formula & functional & result \\
\hline
H2N–Si–CH2–Si(O)–Cl surface dimer & Quantum ESPRESSO (PBE, equivalent core) & Si 2p XPS shift of the right-hand atom 1.75 eV \\
copper deposited at 0.001 monolayers per second on the (100) face of copper at 270 K & VASP (PBE) & terrace diffusion barrier 0.547 eV; log₁₀ of the surface density of islands in 1/cm² 12.65; exposed seed area fraction after 1 ML of deposition 31.2 %; fraction of atoms exchanged into the seed layer 0.0 % \\